Task: estimate the revPBE result for I1 Sb1 Zn2 [P6̄m2] (on the lattice of Zn2AsI).
Answer: total density of states (TDOS) at EF 0.321 states/eV per atom and Fermi velocity averaged over the Fermi surface 7.042 10⁵ m/s